First-principles data

We ran rev-vdW-DF2 on LiNaPb2Br4Cl2 (P1) (remark: doubtful: it includes the strain energy of another functional's geometry) and found that its ΔE_mix vs. R3 LiNaPb₂Cl₆ and R3 LiNaPb₂Br₆ is 6.080 meV per atom.